First-principles data

| crystal | system | theory | result |
|---|---|---|---|
| Si(110), with one F on each top Si atom | etch step (*Si)SiF3 + HF(g) → *SiH + SiF4(g) (HF breaking the last Si-Si back bond; once the site has reacted with 2 F2), 1.25 nm² cell | r2SCAN+rVV10 | zero-point energy term ΔZPE in the reaction barrier from the adsorbed state -0.08 eV; ZPE(TS) − ZPE(separated reactants) -0.03 eV; ZPE correction to E_ads (before reaction) 0.05 eV |
| α-cristobalite SiO2(101) with 4.9 single silanols per nm² | etch step (*O)2(*S)SiF + HF(g) + H2O(g) → (*O)2SiF2 + *SH + H2O(g) (HF breaking the Si-S back bond, with H2O as the proton's relay; S in place of one of the site's O neighbours), 1.63 nm² cell | r2SCAN+rVV10 | zero-point energy term ΔZPE in the reaction barrier from the adsorbed state -0.10 eV; ZPE(TS) − ZPE(separated reactants) 0.10 eV; change in zero-point energy on co-adsorption of the two molecules before they react 0.19 eV; ZPE correction to the reaction energy (separated reactants → separated products) 0.06 eV |
| otherwise H-covered Si(001)-2×1 | reaction GeH4(g) → GeH3* + H* (dissociative adsorption; GeH3 goes to the Ge atom and H to the Si atom) at the two atoms of one dimer (bare Si and bare Ge), 2.36 nm² cell | r2SCAN+rVV10 | ZPE shift of the forward reaction barrier, from the adsorbed state -0.03 eV; ΔZPE of the transition state relative to the separated reactants 0.00 eV; ΔZPE_ads before reaction 0.03 eV; zero-point vibrational energy (ZPVE) correction to the reaction energy of the product relative to the separated reactants 0.05 eV |
| clean (10-10) face of beta-Si3N4 | etch step CH3Cl(g) → CH3 (on 1 N) + Cl (on 1 Si), with the surface's N-Si parted (CH3Cl breaking its C-Cl bond), simulation box with 1.32 nm² in-plane area | r2SCAN+rVV10 | zero-point energy term ΔZPE in the reaction barrier from the adsorbed state -0.04 eV; ZPE(TS) − ZPE(separated reactants) 0.01 eV; ZPE correction to E_ads (before reaction) 0.05 eV; change in zero-point energy from the separated reactants to the product 0.09 eV |